Computed values

compound	space group	system	theory	remark	CBM effective mass [m_0]	observed
Hf2ZrSnS8	P1	under an applied pressure of 0.5 GPa	r²SCAN+D3(BJ)	doubtful	0.53	-
SiO2 (silica)	P21/c	-	DFT-LDA	-	0.51	SiO2 (amorphous): electron mass 0.5 m_e (film, tunnelling effective mass, thermally grown thin oxide, Fowler-Nordheim tunnelling)
Cu3TaS3Te	R3m	+2% [1-100] uniaxial strain, lateral dimensions fixed	r2SCAN meta-GGA	-	1.14	-
KNa4Br5	Immm	-	DFT (PBEsol)	-	0.32	-
Na2HgGeS4	I-42m	-	vdW-DF	-	0.22	-
C16H6Cl2N4	P21/c	at 2 GPa	mBEEF	-	2.09	-
pyrochlore indium germanate	-	ε_biax = +0.75% in the (111) plane	r2SCAN meta-GGA	-	0.22	-
C5BCl2MnO5	Fdd2	under an applied pressure of 1 GPa	r²SCAN+rVV10	-	2.08	-
Sn2PtS3Se3	P3m1	-	r²SCAN+D3(BJ)	-	0.42	-
PF3	Ama2	-	HSE06+D3	-	1.77	-
SO2 (sulfur dioxide)	Aea2	-	rev-vdW-DF2	-	2.51	-
SnS2 (tin disulfide)	Fd-3m	under an applied pressure of 1 GPa	MN15-L	-	0.39	-
Au2HgSiSe4	Pmn21	-	TPSS	-	0.37	-
Pb3Sb2O8	C2/m	under biaxial strain of +3% in the (001) plane, other dimensions fixed	DFT-LDA	-	0.37	-
CuAgAl2S3Te	Cm	-	PBEsol+D3(BJ)	-	0.19	-
C4O2Se4	P21/c	-	SCAN	-	2.47	-
Al5Sb3Se3	Pmm2	uniaxially strained by +1.6% along [010]	DFT (PBEsol)	-	0.20	-
CH4N2Se	Pmc21	-	rVV10	-	2.18	-
C9H3BCl4F2N2	P-1	under an applied pressure of 1.5 GPa	r²SCAN+D3(BJ)	-	2.43	-
orthorhombic copper zinc silicon sulfide	-	+4.5% [010] uniaxial strain, lateral dimensions fixed	DFT (PBEsol)	-	0.19	-
CdPb2SnS4	C2/m	-	DFT (PBEsol)	-	0.23	-
Si2CN4	Aea2	-	r2SCAN meta-GGA	-	0.99	-
pre-perovskite lead titanate	I4/m	-	AK13	-	1.19	-
Cd2Mg8Se3STe6	Pm	-	DFT (PBEsol)	-	0.16	-
HgZn3SSe3	Cm	-1.2% biaxial strain in the (001) plane	r2SCAN meta-GGA	-	0.11	-
CsBe4P3	P4/mmm	-	DFT (PBEsol)	-	0.35	-
LiHTe	Pmc21	under biaxial strain of +2.25% in the (100) plane, other dimensions fixed	rev-vdW-DF2	-	0.44	-
C6H8FNTe2	P41	-	rVV10	doubtful	1.60	-
Ag2CdSiSeTe3	Aem2	Cm site ordering, fraction of unlike pairs = 42%	r2SCAN meta-GGA	-	0.09	-
Cd7Se3Te4	R3m	-	PBEsol+D3	doubtful: the gap is so narrow that the bands may be inverted	0.05	-
Cd2Al2SiGeO8F2	C2	-	DFT (PBEsol)	-	0.34	-
LaGaH4F2	I4/mmm	-	DFT (PBEsol)	-	0.94	-